First-principles data

When the reaction HCOOH* → CHOH* + O* on Ru(0001) precovered with 1.3 dmpd per nm² (1.59 nm² cell, dmpd: 2,4-dimethylpentadienyl) is calculated with RPBE//rev-vdW-DF2 (remark: any barrier to entering the layer is left out), the E$_{TS}$ − E(gas-phase reactant) is 0.78 eV. When the reaction O-SiH(NMe2)2* + H2O → O-SiH(NMe2)(OH)* + HNMe2 (co-reactant's ligand exchange; following O-H* + SiH(NMe2)3 → O-SiH(NMe2)2* + HNMe2; the grafted Si is bonded to one O of the surface) on amorphous InGaZnO$_{4}$ surface with 6.9 OH groups per square nanometer (1.16 nm² surface cell) is calculated with transition-state theory on rev-vdW-DF2//r2SCAN+rVV10 (remark: r2SCAN+rVV10 missed its lab check on barriers; a higher saddle may lie on the way; one patch of a glass that a learned potential made), the decadic logarithm of the unimolecular rate constant (s⁻¹) for reaction of the adsorbed complex at 300 °C is 5.8 and the decadic logarithm of the unimolecular rate constant (s⁻¹) for reaction of the adsorbed complex at 400 °C is 6.8. We ran HSE06 hybrid DFT on a germanium-on-silicon substitution complexed with an oxygen monovacancy in quartz (silica) [P3$_{2}$21] (M$_{tot}$ = 0 μ_B at q = +2, M$_{tot}$ = 1 μ_B at q = +1) (remark: one charge is never the lowest (negative U); an unsure charge correction) and found that its E(2+/1+) - E$_{VBM}$ is 2.28 eV and its E$_{CBM}$ - E(2+/1+) is 5.54 eV. When the substitutional-interstitial Mn-H pair (Mn on the Cu site) in CuAl$_{2}$ (copper dialuminide) [I4/mcm] (θ-type cell of 96 sites, r = 4.38 Å, zero common host neighbours, 2 Al around H) is calculated with r2SCAN meta-GGA, the nearest H–Al separation is 1.65 Å. We ran HSE06 hybrid DFT on a V_O–N complex near the a-Al$_{2}$O$_{3}$/β-Ga$_{2}$O$_{3}$($\bar{2}$01) interface (depth in a-Al$_{2}$O$_{3}$ = 0.7 Å, relative to interface 2) (remark: one site in one model; this method missed its lab check) and found that its (+1/0) CTL referenced to the VBM of β-Ga$_{2}$O$_{3}$ is 2.06 eV and its (0/-1) CTL referenced to the VBM of β-Ga$_{2}$O$_{3}$ is 2.31 eV. We ran DFT (PBEsol) on perovskite-structured NaTaO$_{3}$ ((110) film, 0% epitaxial strain, P$\bar{1}$ phase, pseudocubic a ≤ b, monodomain, at constant strain and T = 0 K) (remark: the same calculation in r2SCAN+rVV10 missed its lab check; the soft mode is very sensitive to the pseudopotentials) and found that its minimum eigenvalue of the total (electronic + ionic) dielectric tensor is 145, its intermediate principal static dielectric constant is 158 and its largest principal static dielectric constant is 205. When a carbon-on-oxygen substitution complexed with an yttrium-on-aluminum substitution in corundum (alumina) (charge +1, spin 1/2, about C1 symmetry, nucleus: C with 1 O at 1.54 Å, 3 Al at 1.98 to 2.10 Å and 1 Y at 2.49 Å, part of the defect and with the most spin) is calculated with r2SCAN on HSE06 geometries (remark: a lower, rearranged state exists; in a test radical the isotropic part was over 25% off the all-electron value), the ¹³C Fermi contact term a is 137 MHz and the b(¹³C) (where A∥ = a + 2b) is 73.3 MHz. We ran r2SCAN on HSE06 geometries on N on C's site next to a vacancy of Si in 3C-SiC [F-43m] (3C polytype, charge -1, spin 1, about C3v symmetry) (remark: such values missed their lab check; not corrected for spin contamination) and found that its spin-spin contribution to the zero-field splitting D is 2067 MHz and its magnitude of the zero-field splitting parameter E (spin-spin contribution only) is 0.00 MHz. When the cobalt interstitial in AlGa$_{3}$P$_{4}$ [P$\bar{4}$3m] (ordered phase of the alloy) is calculated with r2SCAN meta-GGA (remark: a lower state may be missing), the number of singly occupied orbitals in the +1 charge state is 2, the number of singly occupied orbitals in the 0 charge state is 1, the number of singly occupied orbitals in the -1 charge state is 0.0, the Co site-projected magnetic moment inside the PAW augmentation sphere, defect charge +1 is 1.79 μ_B and the Co site-projected magnetic moment inside the PAW augmentation sphere, defect charge 0 is 1.12 μ_B. When a C atom (bonded to 3 H and C; one of 4 alike) of intact adsorbed SiH2(NEt2)2 on clean c-TaN(100) with a distorted structure (adsorbate coverage of 0.65 per nm²) is calculated with PBEsol ΔSCF on r2SCAN+rVV10 geometries (remark: not checked against measurements; the thin slab distorts; the surface is metastable, as it has a lower form; the slab is probably too thin, so it may be 0.4 eV off; the hole is probably overscreened in this small cell), the core-level C 1s binding-energy shift (relative to C bonded to 3 H and C in gaseous SiH2(NEt2)2, after adding the adsorbate-free surface's work function) is -0.48 eV. We ran RPBE on r2SCAN+rVV10 geometries on a shorted capacitor of polar (Pca21) Hf0.5Zr0.5O2 (001) between W(110) electrodes (8 cation planes thick, ordered alloy, bcc W strained to fit the film, abrupt single-domain model, polarization counted from cubic fluorite, with 1/2 F added for each outermost cation at its top interface, polarized toward the top interface) (remark: not checked against measurements) and found that its top-interface n-type SBH change from its stoichiometric value is 0.13 eV. We ran PBEsol (partly with r2SCAN force constants) + T-matrix and Boltzmann transport on a lead-on-gallium substitution in β-gallium oxide (direction-averaged, octahedral Ga position, defect charge +1, N$_{defect}$ = 1 x 10^20 cm^-3, carrier scattering of phonons omitted) (remark: the same calculation in r2SCAN missed its lab check on dopants that give free carriers; the defect's scattering is probably a little low) and found that its phonon thermal conductivity at 200 K is 19.1 W/m·K, its phonon thermal conductivity at 400 K is 9.86 W/m·K and its phonon thermal conductivity at 600 K is 6.79 W/m·K.